First-principles data

formula  space group  method  ΔH_f [eV/atom]
Cd3(BO3)2  Pnnm  r2SCAN meta-GGA  -1.92